DFT results

## selenium (space group P3<sub>1</sub>21), neutral lithium at an interstitial site (Li<sub>i</sub>), 27-site supercell, all Δμ = 0 relative to the elemental phases
AM05 results
remark: doubtful: it includes the strain energy of another functional's geometry
defect formation enthalpy ΔH<sub>f</sub>: -0.2 eV

## ordered NiGe<sub>0.5</sub>Si<sub>0.5</sub>(1 0 0) surface (space group Pmn2<sub>1</sub>), 8.5 Å thick film
DFT (PBE) results
avg. NN distance r<sub>NN</sub>: 2.298 Å
geometric slab thickness excluding atomic radii: 6.918 Å
minimum atomic pair distance r<sub>min</sub>: 2.245 Å